a film of ScPd3 (110) (Pm-3m) on CaTa4O11 (11-20) (P6322) was studied in r²SCAN+rVV10 with HSE06 band edges (remark: this method failed a lab check: a barrier's change between two metals on one substrate), where its Schottky barrier height for electrons equals 0.70 eV and its Schottky barrier height for holes equals 4.25 eV. amorphous Nb0.6Zr0.4O2.3 on 4H-SiC was studied in r²SCAN with hybrid band edges (remark: a learned potential made the glass; this method failed a lab check: barrier for electrons), where its Ec(Nb0.6Zr0.4O2.3) - Ec(4H-SiC) equals -0.11 eV.